Computed values

We ran WC on BaPb₃Ca₄Te₈ in I4/mmm (remark: doubtful: it includes the strain energy of another functional's geometry) and found that its energy of mixing from BaCaTe2 and PbCaTe2 in the P4/mmm structure is 5.731 meV/atom.